r2SCAN predicts that Pu3O5N [#15] has an on-site magnetic moment m_N of -0.41 μB. r2SCAN+U predicts that PbCuPdF6 [C2] has an on-site magnetic moment m_Cu of 0.80 μB. r2SCAN+rVV10 predicts that NaAgNpCl6 [#163] has an on-site magnetic moment m_Np of 2.88 μB. r2SCAN predicts that K2FeNp3O12 [#12] has an on-site magnetic moment m_Fe of 3.84 μB. r2SCAN gives KPuO(PO4) [#15] an on-site magnetic moment m_Pu of 3.45 μB. r2SCAN predicts that CoPd4 [#139] has an on-site magnetic moment m_Co of 2.28 μB. r2SCAN+rVV10 gives C18H16CoN14O2 [P-1] an on-site magnetic moment m_Co of 2.57 μB. r2SCAN gives Ti6MoAl5 [#65] an on-site magnetic moment m_Mo of -0.04 μB. r2SCAN+rVV10 predicts that ZnIrCl6 [#5] has an on-site magnetic moment m_Ir of 0.46 μB. r2SCAN predicts that Cu2NiSe4 [P-1] has an on-site magnetic moment m_Ni of 0.58 μB. r2SCAN+U predicts that ZnCr2PaO8 [#22] has an on-site magnetic moment m_Pa of 0.08 μB. r2SCAN+U gives YVF7 [P21/c] an on-site magnetic moment m_V of 0.77 μB.